Computed values

A neutral vanadium-on-Si antisite defect (next to 1 Co and 3 Ni) in Co1 Ni1 Si2 V2 (R3m) (relative to the pure elements, supercell of 24 atoms) was studied in DFT-PBEsol, where its formation energy E_f equals 2.6 eV.
Within DFT-PBEsol, Sr substituting for Y in YNi5 (P6/mmm) (1 in 6) is found to have a cell length a of 4.833 Å, a cell length c of 3.896 Å, a mean dopant-site bond length (CN = 18) of 3.036 Å and a per-atom volume change ΔV/V_0 of 1.020 %.
Ir1 Si1 Ti1 (Pnma) was studied in DFT-PBEsol (remark: doubtful: the average over energy may be far from the value at the Fermi level itself, and can even change the other way), where its mean density of states in a window of roughly ±0.4 eV centred on E_F equals 0.641 states/eV per atom.
Within DFT (LDA), the (110) surface of BN (F-43m) (12.8 Å film) is found to have a valence band maximum below the vacuum level of 7.0 eV.
The (11-20) surface of delafossite AgInO2 (R-3m) (9.9 Å film) was studied in optB88-vdW, where its valence band maximum below the vacuum level equals 5.3 eV.
Within DFT-r2SCAN, the neutral Vac(Sn) defect in Ge1 Si6 Sn1 (R3m) (relative to the pure elements, supercell of 32 atoms) is found to have a formation energy E_f of 3.4 eV.
The Pb(Ge) defect in a sheet of Ge1 S1 (site fraction 1/16) was studied in DFT-PBE (remark: doubtful), where its valence band maximum below the vacuum level equals 5.1 eV.
Co1 Ni3 Si4 (R3) was studied in DFT-PBEsol, where its cell length a equals 6.288 Å and its cell length c equals 7.663 Å.